First-principles data

We ran r2SCAN on CuHg2AlTe3Se (Pc) and found that its CBM effective mass is 0.05 m₀.
When Zn3Cd3S2SeTe3 (Cm) is calculated with OFR2, the CBM effective mass is 0.11 m₀.
When Ga4Si2TeSe (I-4) is calculated with MS-PBEl, the CBM effective mass is 0.18 m₀.
When a sheet of PoBiBr (P3m1) (1 layer) is calculated with MS2, the CBM effective mass is 0.13 m₀.